First-principles data

Formula, Space group, System, Theory, Remark, "κL (300 K, defect mass perturbation only) [W/mK]"
4H-SiC, P6₃mc, "substitutional Co on the C site, 4H phase, Co displaced from the quasi-cubic C site into an interstitial-vacancy-like geometry, +1 charge state, 1×10²⁰ defects per cm³, without phonon-electron scattering, isotropic average", r²SCAN + T-matrix and Boltzmann transport, this method missed its lab check on dopants that give free carriers, 228